Simulation summary

According to SevenNet-l3i5 (machine-learned potential), ordered Hf₁.₅Ti₀.₅CTe (space group #164) has a lowest optical phonon frequency at Γ (imaginary shown as negative) of 20.94 1/cm. At the HSE06 level, ScRhSnAl₄ (space group #123) shows a lowest optical phonon frequency at Γ (imaginary shown as negative) of 115.4 1/cm. According to PBEsol, Mo6SnPb (space group P4/mmm) has a lowest optical phonon frequency at Γ (imaginary shown as negative) of -73.89 1/cm. According to SevenNet-0 (machine-learned potential), CdGa₂HfO₆ (space group #187) has a lowest optical phonon frequency at Γ (imaginary shown as negative) of -208.5 1/cm. At the PBEsol level, La2RhAl4Ge2 (space group I4/mmm) shows a lowest optical phonon frequency at Γ (imaginary shown as negative) of 75.86 1/cm. According to MACE-MPA-0 (machine-learned potential), InAl₂BAs₄ (space group #8) has a lowest optical phonon frequency at Γ (imaginary shown as negative) of 60.97 1/cm. At the PBEsol level, Ge₂N₂O (space group #36) (uniaxial strain ε = +1% along [010]) shows a lowest optical phonon frequency at Γ (imaginary shown as negative) of 138.3 1/cm, a mean clamped-ion dielectric constant of 4.100 and a polarization-averaged long-wavelength refractive index of 2.025. When Ge2N2O (phase not stated) is measured, the refractive index is 1.8 (film, GeO2 layer nitrided by long ammonia anneal). At the MACE-MPA-0 (machine-learned potential) level, LuCuO₃ (space group #57) shows a lowest optical phonon frequency at Γ (imaginary shown as negative) of 58.97 1/cm. At the PET-MAD-S 1.6 (machine-learned potential) level, NbMoO₅ (space group #51) shows a lowest optical phonon frequency at Γ (imaginary shown as negative) of -191.9 1/cm. At the PBEsol level, VAu3 (space group Pm-3m) shows a lowest optical phonon frequency at Γ (imaginary shown as negative) of 81.71 1/cm. At the PBEsol level, MgCd₅S₄Te₂ (space group #156) shows a lowest optical phonon frequency at Γ (imaginary shown as negative) of 17.04 1/cm. According to PBEsol, Mg₄Au₃Pb (space group #166) has a lowest optical phonon frequency at Γ (imaginary shown as negative) of 38.24 1/cm. At the PBEsol level, NaNCO (space group R3m) (+2.4% biaxial strain in the (0001) plane, other dimensions held) shows a lowest optical phonon frequency at Γ (imaginary shown as negative) of 103.3 1/cm, a mean clamped-ion dielectric constant of 2.160, a polarization-averaged long-wavelength refractive index of 1.470 and a double refraction (n_e − n_o) of 0.259. In the lab, unstrained NaNCO (F5_1 type, R3m) shows a refractive index of 1.627 (at 589 nm, along c). According to rVV10, C₁₈H₄F₄N₄O₄ (space group #2) has a lowest optical phonon frequency at Γ (imaginary shown as negative) of 39.92 1/cm. According to MACE-MPA-0 (machine-learned potential), BaAu2Si (space group R3m) has a lowest optical phonon frequency at Γ (imaginary shown as negative) of 63.48 1/cm. According to PET-OMat-S (machine-learned potential), Co₂Ir₃NiAl₆ (space group #6) has a lowest optical phonon frequency at Γ (imaginary shown as negative) of 90.12 1/cm. At the LDA level, ordered Cs₀.₅Na₂.₅As (space group #71) shows a lowest optical phonon frequency at Γ (imaginary shown as negative) of 27.64 1/cm. According to MACE-MPA-0 (machine-learned potential), NiAgCuAl₅ (space group #156) has a lowest optical phonon frequency at Γ (imaginary shown as negative) of 59.07 1/cm. According to LDA, Nb2MnFeIr2Al2 (space group P-4m2) has a lowest optical phonon frequency at Γ (imaginary shown as negative) of 111.3 1/cm. At the PBEsol level, Co₆AgCu (space group #12) shows a lowest optical phonon frequency at Γ (imaginary shown as negative) of 115.7 1/cm. According to PET-OMat-S (machine-learned potential), TiIrCuIn (space group F-43m) has a lowest optical phonon frequency at Γ (imaginary shown as negative) of 90.86 1/cm. According to PBEsol, SrCaAs4 (space group C2/m) has a lowest optical phonon frequency at Γ (imaginary shown as negative) of 55.24 1/cm. According to PET-OMAD-S (machine-learned potential), Cu2InGaS4 (space group I-42m) has a lowest optical phonon frequency at Γ (imaginary shown as negative) of 68.67 1/cm. At the PBEsol level, 2H-CuGaO2 (space group P63/mmc) (+2% uniaxial strain along [0001], other dimensions held) shows a lowest optical phonon frequency at Γ (imaginary shown as negative) of 58.78 1/cm, a mean clamped-ion dielectric constant of 5.995 and a polarization-averaged long-wavelength refractive index of 2.448. At the MACE-MPA-0 (machine-learned potential) level, Mn5In (space group Cmmm) shows a lowest optical phonon frequency at Γ (imaginary shown as negative) of 107.4 1/cm. At the r2SCAN level, Zr3CuP (space group Cmcm) shows a lowest optical phonon frequency at Γ (imaginary shown as negative) of 71.89 1/cm. At the PET-OMat-S (machine-learned potential) level, MgAg4Sn (space group F-43m) shows a lowest optical phonon frequency at Γ (imaginary shown as negative) of -30.18 1/cm. At the PBEsol level, YNaO2 (space group P63/mmc) shows a lowest optical phonon frequency at Γ (imaginary shown as negative) of -91.74 1/cm, a mean clamped-ion dielectric constant of 3.665 and a polarization-averaged long-wavelength refractive index of 1.914. At the MACE-MPA-0 (machine-learned potential) level, CuAg₂Se (space group #12) shows a lowest optical phonon frequency at Γ (imaginary shown as negative) of 30.74 1/cm. According to MACE-MPA-0 (machine-learned potential), Cr₃Ir₇ (space group #12) has a lowest optical phonon frequency at Γ (imaginary shown as negative) of 98.74 1/cm. According to MACE-MPA-0 (machine-learned potential), Fe₃As (space group #194) has a lowest optical phonon frequency at Γ (imaginary shown as negative) of 31.02 1/cm. According to r2SCAN, H₈NC₃Cl (space group #14) (uniaxial strain ε = +2.4% along [010]) has a lowest optical phonon frequency at Γ (imaginary shown as negative) of 34.84 1/cm, a mean clamped-ion dielectric constant of 2.433 and a polarization-averaged long-wavelength refractive index of 1.560.